Calculated properties

SrTiF6 (R-3m) (-2.25% biaxial strain in the (0001) plane) was studied in r2SCAN, where its elastic strain energy equals 6.920 meV atom⁻¹ and its ⟨σ$_∥$⟩ (tension positive) equals -4.116 GPa. Within SevenNet-0 (machine-learned potential), L12 CrPd$_3$ (Pm-3m) (+2.25% [110]/[001] shear strain) (remark: not the ground state) is found to have an elastic strain energy of 1.883 meV atom⁻¹ and a shear component of the stress tensor of 1.784 GPa. Within r2SCAN, Cu1 P3 Si2 (Imm2) ((100) plane strained biaxially by -2%) is found to have an elastic strain energy of 10.18 meV atom⁻¹ and a ⟨σ$_∥$⟩ (tension positive) of -4.485 GPa. I6 Mg1 Pb2 (C2/m) (+3% [010] uniaxial strain, lateral dimensions fixed) was studied in optB88-vdW, where its elastic strain energy equals 3.534 meV atom⁻¹ and its uniaxial stress (tension positive) equals 0.878 GPa.